- In2SeS [Pm], sheet, 1 layer: r2SCAN+D3(BJ) conduction-band effective mass 0.23 m0
- Al4GeO8 [No. 12]: DFT-PBE conduction-band effective mass 0.41 m0
- ordered ZrSe1.5S0.5 [No. 4]: GFN1-xTB (tight binding) (remark: doubtful) conduction-band effective mass 5.27 m0
- Zn2SO [P4/mmm]: revPBE (remark: doubtful: the gap is so narrow that the bands may be inverted) conduction-band effective mass 0.24 m0
- InGaAl4N6 [No. 8]: DFT-PBEsol conduction-band effective mass 0.25 m0
- Al10InGaN12 [No. 12]: DFT (LDA) (remark: doubtful) conduction-band effective mass 0.40 m0
- K2NaSbS4 [No. 121]: PBE+D4 conduction-band effective mass 0.94 m0
- β-CdH2O2, sheet, number of layers: 2: DFT (r2SCAN) conduction-band effective mass 0.36 m0
- Al5GaN6 [No. 157]: DFT-PBEsol conduction-band effective mass 0.29 m0
- ordered In0.25Ga0.75P0.75Sb0.25 [No. 1]: DFT (LDA) (remark: doubtful: the gap is so narrow that the bands may be inverted) conduction-band effective mass 0.05 m0
- Ge2NBr [Pmn21]: rev-vdW-DF2 conduction-band effective mass 0.30 m0
- ordered Hf0.5Zr0.5O2 [No. 88]: DFT-PBEsol conduction-band effective mass 0.80 m0